Calculated properties

## Mn₄Co₈ZnIn₃ (Pm-3m, No. 221)
MACE-MPA-0 (machine-learned potential) results
average volume per atom: 13 Å3/atom

## W₄Te₃S₅ (Cm, No. 8)
r2SCAN+rVV10 results
average volume per atom: 21 Å3/atom

## Pd₃PtCd₂ (P4/mmm, No. 123)
PBEsol results
average volume per atom: 16 Å3/atom

## SrYAuSe₃ (P2₁/m, No. 11)
HSE06 results
average volume per atom: 26 Å3/atom

## Mo₃Se₄Te₂ (Cm, No. 8)
r2SCAN+rVV10 results
average volume per atom: 22 Å3/atom

## Y₃PtZn₃Si₂ (P-62m, No. 189)
r²SCAN results
average volume per atom: 19 Å3/atom

## CoRuNi₄Cu₆ (Cm, No. 8)
PET-OMat-S (machine-learned potential) results
average volume per atom: 12 Å3/atom

## Pb₂TeS (Pmmm, No. 47)
PET-OMat-S (machine-learned potential) results
average volume per atom: 31 Å3/atom